{"compound": "calcium-doped HfO₂ in the polar Pca2_1 phase, Ca on 3.12% of cation sites with compensating V_O on 1.56% of O sites", "system": "single-domain (111) epitaxial film at -2% in-plane biaxial strain, single Hf₃₁CaO₆₃ SQS, 1 ∥ long axis, 3 ∥ polarization defined relative to the fluorite phase", "method": "LDA", "remark": "not checked against measurements", "piezoelectric tensor element e33 [C/m2]": -1.82, "piezoelectric tensor element e31 [C/m2]": -0.83, "piezoelectric tensor element e32 [C/m2]": -1.50, "piezoelectric tensor element e15 [C/m2]": -0.05, "piezoelectric tensor element e24 [C/m2]": 0.69}
{"compound": "wurtzite BeO", "space_group": "P63mc", "system": "C on O's site", "method": "DD-RSH-CAM", "remark": "the host's gap may be too wide", "(-1/-2) charge transition level above the VBM [eV]": 6.46, "(-1/-2) charge transition level below the CBM [eV]": 5.21}
{"compound": "one Al atom on free-standing pristine monolayer 1H-WS2", "system": "where it lands", "method": "r²SCAN+rVV10", "remark": "this method missed its lab check", "d_⊥ from the sheet mid-plane [Å]": 3.34}
{"compound": "hydrolytic Si–N scission mediated by aqueous H₃PO₄ in a Si(NHSiH₃)₃-NH₂ cluster representing silicon nitride", "system": "3 extra explicit H2O, [etchant] = 1 M, associative pathway", "method": "PBE0-D3(BJ)/SMD//B3LYP-D4", "remark": "this method missed its lab check", "Gibbs free energy of the reactant complex relative to the separated reactants at 25 °C [kJ mol⁻¹]": -12.6, "first transition-state free energy referenced to the reactants at infinite separation (silicon–oxygen bond formation, 25 °C) [kJ mol⁻¹]": 27.9, "free energy of intermediate 1 (adduct) at 25 °C with respect to the separated reactants [kJ mol⁻¹]": -20.4, "G(TS2, 2 H transfers) − G(separated reactants) at 25 °C [kJ mol⁻¹]": -0.4, "Gibbs free energy of the second intermediate (adduct) relative to the separated reactants at 25 °C [kJ mol⁻¹]": -30.0, "TS3 free energy referenced to the free reactants (Si-O bond making, 25 °C) [kJ mol⁻¹]": 20.0}
{"compound": "a-HfO₂ (6.7 OH/nm²)", "system": "Cl atom (in Cl5Si2; bonded to Si; one of 5 alike) of reacted Si2Cl6 (split into Cl5Si2 (on O) and Cl (with no bond to the surface)), 0.84 nm⁻² coverage", "method": "r²SCAN+rVV10", "remark": "one small patch, and a learned potential made the glass; other products may be lower", "d(Cl–Si) [Å]": 2.04, "height above the topmost non-hydrogen atom of the adsorbate-free surface [Å]": 2.4}
{"compound": "WC", "space_group": "P-6m2", "system": "free-standing 0.85 nm diameter [2-1-10] nanowire, 16 atoms per repeat, as W8C8, 300 K, current along the wire, by projection on atomic spheres", "method": "r²SCAN", "remark": "magnetic here, unlike the bulk, perhaps spuriously; functionals differ widely on its moments; its moments gain little, and may vanish with more k-points; another spin state competes", "fraction of the ballistic conductance carried by undercoordinated atoms [%]": 75.0}
{"compound": "clean (1̄11)-oriented monoclinic ZrO₂ surface", "system": "Cl atom (bonded to 2 Zr of the surface; one of 2 alike) of the adsorbed product of the step HfCl3* → HfCl2* + Cl* (earlier: HfCl4 dissociates at its bond to Cl), 0.75 nm⁻² coverage", "method": "HSE06 ΔSCF on r²SCAN+rVV10 geometries", "remark": "its lab check passed, but had no case like this; the product may have lower forms", "Cl 2p3/2 binding energy (referenced to the vacuum level of the adsorbate-free surface, calibrated to one measured line) [eV]": 203.20}
{"compound": "initially bare bixbyite In2O3(111), after replacing 1.7 O per nm² by 2 F each", "system": "reaction O(surface) + 2 HF(g) → 2 F(surface) + H2O(g), 1.78 nm² cell", "method": "HSE06//r²SCAN+rVV10", "remark": "not checked against measurements", "mean reaction energy between zero coverage and this coverage [eV]": -1.97, "average ΔE of reaction over the coverage range from 0.6 per nm² to the present coverage [eV]": -1.93}
{"compound": "the reaction AlH(CH3)Cl* → AlHCl* + CH3* on Al/Rh-terminated RhAl(110)", "method": "harmonic transition-state theory on r²SCAN+rVV10//rev-vdW-DF2", "remark": "the same calculation in rev-vdW-DF2 missed its lab check on barriers", "log10 of the forward rate constant in s⁻¹ at 200 °C": 6.4, "log10 of the forward rate constant in s⁻¹ at 300 °C": 7.5, "log10 of the forward rate constant in s⁻¹ at 400 °C": 8.2, "log10 of the reactive sticking coefficient at 300 °C": 0.0}
{"compound": "(2×1)-reconstructed Si(100) carrying one Cl on every dimer atom", "system": "etch step H(g) → H (on its neighbour Si), with the surface's Si-Si parted (the first reaction of H• near the Si-Si back bond of (*Si)2(*SiCl)SiCl), 1.18 nm² surface cell", "method": "HSE06-D3(BJ)//r²SCAN+rVV10", "remark": "not checked against measurements", "pre-reaction adsorption energy, negative for a bound state [eV]": -0.02, "reaction energy relative to the separated reactants [eV]": -0.92}
{"compound": "B20 ruthenium monosilicide", "system": "Naᵢ", "method": "r²SCAN", "remark": "this charge state isn't settled", "QTAIM charge of the Na atom with the defect in the +1 charge state [e]": 0.72}
{"compound": "the gas-phase silylation Ru(acac)2(CO)2 + Si2H6 → Ru(SiH3)(acac)(CO)2 + SiH3OC(CH3)(CHC(CH3)(O))", "system": "acac: acetylacetonate", "method": "ωB97M-V//ωB97X-D3(BJ)", "Eckart tunnelling factor κ at 100 °C for the highest TS": 1, "Eckart tunnelling factor κ at 200 °C for the highest TS": 1, "Eckart tunnelling factor κ at 300 °C for the highest TS": 1, "Eckart tunnelling factor κ at 400 °C for the highest TS": 1}
{"compound": "gas-phase reaction Mg(MeCp)2 → Mg(MeCp) + MeCp", "method": "PBE0-D3(BJ)", "remark": "not checked against measurements", "BDE at 298 K [kJ mol⁻¹]": 316.2, "ΔrS(298 K, 1 bar) [J/(mol K)]": 193}
{"compound": "the gas-phase dissociative electron attachment e⁻ + CH2I2 → CHI2 + H⁻", "method": "PBE0-D3(BJ)//ωB97X-D3(BJ)", "remark": "not checked against measurements", "thermodynamic energy threshold E_thr at 0 K [eV]": 3.34}
{"compound": "HfZrO4", "space_group": "Cmmm", "system": "Gd on Zr's site", "method": "HSE", "shortest Gd–O separation, defect charge +1 [Å]": 2.14, "gadolinium displacement from the lattice site in the +1 charge state [Å]": 0.47, "shortest Gd–O separation, defect charge -1 [Å]": 2.24, "gadolinium displacement from the lattice site in the -1 charge state [Å]": 0.01}
{"compound": "amorphous In-Ga-Zn oxide (In:Ga:Zn = 10:1:1)", "system": "O atom (neighbours Ga at 1.90 Å (which has 4 O), In at 2.09 Å (5 O), In at 2.29 Å (6 O), In at 2.29 Å (4 O); 2.69 Å from the defect) at an O vacancy (charge 0; the missing O was bonded to 3 In; nearest metals In at 2.0 Å, In at 2.1 Å, In at 2.3 Å, In at 2.9 Å and Zn at 3.2 Å)", "method": "r²SCAN", "remark": "such values missed their lab check; a learned potential made the glass; it may ionize in a larger cell", "C_Q (e²qQ/h) of ¹⁷O [MHz]": 3.34, "EFG tensor asymmetry": 0.51}